Task: estimate the harmonic transition-state theory on rev-vdW-DF2 result for the Langmuir–Hinshelwood step RuCl4* + AlH3* → AlH3Cl* + RuCl3* on Ru(0001) (remark: this method missed its lab check on barriers; the saddle is only one stage's, and another may be higher; DFT didn't follow the whole path).
Answer: base-10 logarithm of the per-site forward rate constant in s⁻¹ at 200 °C and unit coverages 8.3, base-10 logarithm of the per-site forward rate constant in s⁻¹ at 300 °C and unit coverages 9.1, base-10 logarithm of the per-site forward rate constant in s⁻¹ at 400 °C and unit coverages 9.6 and lg(k_rev/s⁻¹) at 300 °C, site-normalised, unit coverages 4.2

Q: What does harmonic transition-state theory on rev-vdW-DF2 give for dissociation of adsorbed CH3CH(CH3)N into CH3C(CH3)N* and H* on Si-terminated CoSi2(111) (remark: this method missed its lab check on barriers)?
A: The base-10 logarithm of the forward reaction rate constant in s⁻¹ at 200 °C is 9.1, the base-10 logarithm of the forward reaction rate constant in s⁻¹ at 300 °C is 9.7, the base-10 logarithm of the forward reaction rate constant in s⁻¹ at 400 °C is 10.2 and the lg(k_rev/s⁻¹) at 300 °C, site-normalised, unit coverages is 3.2.